PBEsol on r2SCAN geometries run on niobium trialuminide (#139), vacancy-mediated migration of Ni, at an Al lattice site with a paired Al vacancy, rich limits bounded by the pure elements or by spontaneously forming vacancies, no competing compounds included (remark: the same calculation in r2SCAN missed its lab check; diffusion in real samples may be far faster) finished: activation energy of diffusion with equilibrium vacancies, Nb-rich = 3.74 eV, activation energy of diffusion with equilibrium vacancies, Al-rich = 4.31 eV
optB86b-vdW on r2SCAN geometries run on rhodium aluminide (#221), vacancy-mediated migration of Fe, at a Rh lattice site with a paired Rh vacancy, rich limits bounded by the pure elements or by spontaneously forming vacancies, no competing compounds included (remark: the same calculation in r2SCAN missed its lab check; an upper bound; diffusion in real samples may be far faster) finished: activation energy of diffusion with equilibrium vacancies, Rh-rich = 5.59 eV, activation energy of diffusion with equilibrium vacancies, Al-rich = 3.86 eV
PBEsol on r2SCAN geometries run on Nb2N (P-31m), Ta migration by the vacancy mechanism, on Nb's site, paired with a vacancy of Nb, rich limits set by the pure elements or spontaneous vacancies, ignoring other compounds (remark: the same calculation in r2SCAN missed its lab check; diffusion in real samples may be far faster) finished: activation energy of diffusion with equilibrium vacancies, Nb-rich = 6.65 eV, activation energy of diffusion with equilibrium vacancies, N-rich = 5.04 eV
DFT (r2SCAN) run on niobium mononitride (#187), vacancy-mediated migration of Ag, at a Nb lattice site with a paired Nb vacancy, rich limits bounded by the pure elements or by spontaneously forming vacancies, no competing compounds included (remark: this method missed its lab check; diffusion in real samples may be far faster) finished: activation energy of diffusion with equilibrium vacancies, Nb-rich = 5.86 eV, activation energy of diffusion with equilibrium vacancies, N-rich = 3.20 eV
RPBE on r2SCAN geometries run on PtAl2 (Fm-3m), Mo migration by the vacancy mechanism, on Al's site, paired with a vacancy of Al, rich limits set by the pure elements or spontaneous vacancies, ignoring other compounds (remark: the same calculation in r2SCAN missed its lab check; diffusion in real samples may be far faster) finished: activation energy of diffusion with equilibrium vacancies, Pt-rich = 2.10 eV, activation energy of diffusion with equilibrium vacancies, Al-rich = 3.42 eV
PBEsol on r2SCAN geometries run on cobalt disilicide (#225), vacancy-mediated migration of Ir, Ir on an Si site next to an Si vacancy, the lowest-energy complex having Ir shifted to Co's site, μ limits set by elemental references or spontaneous vacancies, other phases excluded (remark: the same calculation in r2SCAN missed its lab check; an upper bound; a lower path may be missing; diffusion in real samples may be far faster) finished: activation energy of diffusion with equilibrium vacancies, Co-rich = 3.37 eV, activation energy of diffusion with equilibrium vacancies, Si-rich = 4.24 eV
PBEsol on r2SCAN geometries run on nickel disilicide (#225), vacancy-mediated migration of Pt, at a Si lattice site with a paired Si vacancy, rich limits bounded by the pure elements or by spontaneously forming vacancies, no competing compounds included (remark: the same calculation in r2SCAN missed its lab check; a lower, disordered structure isn't counted; may not be converged with the cell's size; an upper bound; diffusion in real samples may be far faster) finished: activation energy of diffusion with equilibrium vacancies, Ni-rich = 2.14 eV, activation energy of diffusion with equilibrium vacancies, Si-rich = 2.82 eV
optB86b-vdW on r2SCAN geometries run on Ti2CN (I41/amd), Y migration by the vacancy mechanism, an ordered alloy, on Ti's site, paired with a vacancy of Ti (remark: the same calculation in r2SCAN missed its lab check; diffusion in real samples may be far faster) finished: Q with thermal equilibrium vacancies (relative to bulk Ti) = 10.06 eV